platinum (Pt), uniaxial strain ∥ [110]: -1.6% by DFT-r2SCAN → λ_e-ph 0.688, mean free path of electrons at 300 K 5.216 nm [experiment: unstrained Pt (Fm-3m): electron–phonon coupling constant = 0.6 (empirical, from tunnelling, Tc and specific heat)]
BaLi (Pm-3m) by DFT-PBEsol (remark: doubtful) → λ_e-ph 0.550
TiRu (Pm-3m), on the lattice of HfRu by DFT-PBEsol → λ_e-ph 0.168, mean free path of electrons at 300 K 23.14 nm
B2 MgAu (Pm-3m, No. 221) by DFT-r2SCAN → λ_e-ph 0.394, mean free path of electrons at 300 K 15.95 nm
V (Im-3m), +1% uniaxial strain along [001] by DFT-PBEsol (remark: doubtful) → λ_e-ph 1.560 [experiment: unstrained V (Im-3m): electron–phonon coupling constant = 0.6 (empirical, from tunnelling or Tc measurements)]
AuAlGa (F-43m, No. 216), superlattice, 1/1 stacking by DFT-PBEsol (remark: doubtful) → λ_e-ph 0.417
silver (Ag) by DFT-PBEsol → λ_e-ph 0.122, mean free path of electrons at 300 K 52.65 nm [experiment: electron–phonon coupling constant = 0.11 (tunnelling)]
trinickel silicide (Ni3Si) (Pm-3m, No. 221) by DFT-r2SCAN (remark: doubtful) → λ_e-ph 0.125, mean free path of electrons at 300 K 9.299 nm